{"compound": "tetragonal (P42/nmc) Hf0.5Zr0.5O2 co-doped with La on 3.12% and Ga on 3.12% of the cation sites, with compensating vacancies on 1.56% of the O sites", "system": "cell and ions relaxed to zero stress, single Hf15Zr15LaGaO63 SQS cell", "method": "hybrid DFT (HSE06)", "remark": "not checked against measurements; the tetragonal cell is distorted, and is tetragonal only on average; the cell is held, and may deform if free", "average high-frequency dielectric constant ε_∞": 4.51}
{"compound": "ZnInGaO4", "space_group": "R3m", "system": "Pt substitutional on Zn (Pt_{Zn}), ordered cell, 1 × 10²⁰ defects per cm³, each with charge +2 and 2 unpaired electrons, no phonon scattering by free carriers", "method": "PBEsol (partly with r²SCAN force constants) + T-matrix and Boltzmann transport", "remark": "the same calculation in r2SCAN missed its lab check on dopants that give free carriers; the defect's scattering is probably a little low; leaves out scattering by the defect's spin or reorientation; the real, disordered material conducts heat much less well", "mean phonon-defect scattering rate τ⁻¹ at 0.5 THz from the force-constant perturbation V_K alone [ns⁻¹]": 0.22, "mean phonon-defect scattering rate τ⁻¹ at 1 THz from the force-constant perturbation V_K alone [ns⁻¹]": 5.2, "mean phonon-defect scattering rate τ⁻¹ at 1.5 THz from the force-constant perturbation V_K alone [ns⁻¹]": 120, "mean phonon-defect scattering rate τ⁻¹ at 2 THz from the force-constant perturbation V_K alone [ns⁻¹]": 130, "mean phonon-defect scattering rate τ⁻¹ at 3 THz from the force-constant perturbation V_K alone [ns⁻¹]": 69, "mean phonon-defect scattering rate τ⁻¹ at 4 THz from the force-constant perturbation V_K alone [ns⁻¹]": 55}
{"compound": "rocksalt-structured SrO/BaO superlattice with (110) interfaces", "system": "alternating 1 and 1 cation layers, zero stress, space group P4mm, pseudocubic axes with a ≤ b", "method": "r²SCAN+rVV10", "remark": "this method missed its lab check; functionals disagree on how polar it is; the cell is polar, so this may be a frozen ferroelectric's response", "polar soft-mode frequency ω_SM along a [cm^-1]": 83, "soft-mode frequency along the b axis [cm^-1]": 83, "polar soft-mode frequency ω_SM along c [cm^-1]": 36, "relative weight of the soft mode in the phonon part of the permittivity (E ∥ a)": 0.67, "soft-mode fraction of the ionic dielectric tensor component ε_ion,bb": 0.67, "relative weight of the soft mode in the phonon part of the permittivity (E ∥ c)": 0.99}
{"compound": "MeOH adsorbed on Ru(0001), with a quarter layer of O in hcp hollows (2×2)", "system": "coverage 0.99 per nm², intact", "method": "vdW-DF2", "remark": "not checked against measurements", "electronic adsorption energy ΔE_ads, exothermic negative [eV]": -0.82}
{"compound": "monoclinic HfO2", "space_group": "P2_1/c", "system": "interstitial Ir (Ir_{i}), total magnetization (μB): 1 for q = +4, 0 for q = +3", "method": "DFT (r2SCAN)", "remark": "an unsure charge correction", "mass-weighted structural difference ΔQ = (Σ m_i ΔR_i²)^½ between charge states +4 and +3 [amu^½ Å]": 1.78, "maximum ionic displacement between the +4 and +3 charge states [angstrom]": 0.07}
{"compound": "Mg and Si co-doped wurtzite AlN (4.17% and 4.17% of cation sites, respectively)", "system": "0 GPa, one Al44Mg2Si2N48 quasirandom supercell, spatially uniform +P to −P switching through P6_3/mmc", "method": "r²SCAN+rVV10", "V/N_cation at the transition state [Å^3]": 19.62, "lattice parameter ratio c/a of the transition-state structure": 1.302, "calculated band gap (at the transition state) [eV]": 3.75}
{"compound": "SiHCl3* ⟶ SiCl3* + H* at the Ni-terminated (100) facet of δ-phase Ni2Si (lattice constants b < a < c)", "method": "RPBE//rev-vdW-DF2", "remark": "not checked against measurements", "reaction energy relative to isolated adsorbed species, without coadsorbate interactions [eV]": -0.23}
{"compound": "Si adatom on Al/Ir-terminated IrAl(110)", "method": "r²SCAN+rVV10//rev-vdW-DF2", "remark": "the same calculation in rev-vdW-DF2 missed its lab check", "formation energy referenced to gas-phase SiH4 and H2 [eV]": -0.92}
{"compound": "β-Si3N4(0001) with 6.0 OH and 6.0 NH per nm²", "system": "reaction BuSH → SBu* + H* (by S-H scission, opening one of the surface's Si-N bonds; BuSH = butanethiol), 1.50 nm² cell, gas at 10 Pa", "method": "transition-state theory on rev-vdW-DF2//r²SCAN+rVV10", "remark": "this method missed its lab check on sticking probabilities; a higher saddle may lie on the way; a lower path may exist; the product can fall back, so it assumes a further step that takes 1 s; the slab has a lower form; with estimated vibrations", "log10 of the net rate per site in s⁻¹ at 150 °C, for this reaction in the absence of competing ones": -28.3, "log10 of the net rate per site in s⁻¹ at 250 °C, for this reaction in the absence of competing ones": -25.7, "log10 of the net rate per site in s⁻¹ at 350 °C, for this reaction in the absence of competing ones": -24.0, "log10 of the net rate per site in s⁻¹ at 450 °C, for this reaction in the absence of competing ones": -22.7}
{"compound": "W at the Σ11 (113)[1-10] symmetric tilt grain boundary in bcc Mo", "system": "substituting on the most compressed Mo site, one solute atom per 0.99 nm²", "method": "DFT (r2SCAN)", "remark": "this method missed its lab check", "segregation energy from substitutional solution in bulk molybdenum (negative when the solute is bound) [eV]": 0.07}
{"compound": "clean (100) surface of TiN", "system": "C atom (bonded to 2 H and C, and to Ti of the surface; one of 2 alike) of intact adsorbed C2H4, θ = 0.86 nm⁻²", "method": "PBEsol ΔSCF on r²SCAN+rVV10 geometries", "remark": "not checked against measurements", "C 1s core-electron binding energy shift (ΔCEBE) from C attached to 2 H and another C in an isolated C2H4 molecule, with the adsorbate-free slab's work function added [eV]": -3.37}
{"compound": "HfF4(100) surface with one added formula unit of HfF4", "system": "reaction Hf(HCOO)* + 3 F* → HfF3(HCOO)(g) at the added Hf atom (originally bonded to 6 F), simulation cell with a 1.52 nm² cross-section parallel to the surface", "method": "rev-vdW-DF2//r²SCAN+rVV10", "remark": "not checked against measurements", "desorption energy of the etching product [eV]": 1.98}
{"compound": "the gas-phase reaction cyclo[C(CH3)(SiH3)CHCHCHCH] → cyclo[C(CH2)CHCHCHCH] + SiH4", "method": "ωB97M-V//PBE0-D3(BJ)", "remark": "this method missed its lab check on main-group barriers", "transition-state enthalpy relative to reactants at 298 K, one step [kJ mol⁻¹]": 294.9}
{"compound": "a-In–Ga–Zn–O with cation ratio In:Ga:Zn = 2:1:1", "system": "O atom (bonded to 3 In and 1 Ga; to 2 In, 1 Ga and 1 Zn without the defect; 3.74 Å from the defect) at an O vacancy holding one H (charge -1; as H on metal; the missing O was bonded to 1 In, 1 Ga and 1 Zn; nearest metals Zn at 1.9 Å, In at 2.2 Å, Ga at 2.4 Å, Ga at 3.0 Å and Ga at 3.4 Å)", "method": "HSE06 on r²SCAN geometries", "remark": "such values missed their lab check; a learned potential made the glass; metals trap two of the electrons, and in HSE06 such forms are almost never as stable as charge +1; includes a lasting rearrangement of the glass", "NQCC C_Q for ¹⁷O [MHz]": 4.66}
{"compound": "α-quartz SiO2(0001) with 9.7 Q2 silanols (OH groups) per nm²", "system": "etch step (*O)2Si(OH)2 + HF(g) → (*O)SiF(OH)2 + *OH (HF breaking the Si-O back bond), simulation cell with a 1.44 nm² cross-section parallel to the surface", "method": "ωB97M-V//r²SCAN+rVV10 with a CCSD(T) cluster correction", "remark": "not checked against measurements", "reactant adsorption energy before reaction (negative means binding) [eV]": -0.44, "energy change from the separated reactants to the product [eV]": 0.10}
{"compound": "gas-phase reaction YCp3(NH3) → YCp3 + NH3", "method": "r²SCAN-D4//PBE0-D3(BJ)", "remark": "not checked against measurements", "bond strength as the dissociation enthalpy at T = 298 K [kJ mol⁻¹]": 78.4}